[DFT (r2SCAN)] Ti₂Sn₃O₁₀ (space group Cmm2): density = 5.93 g/cm³, energy above competing phases = 32 meV/atom, cohesive energy = 5.59 eV/atom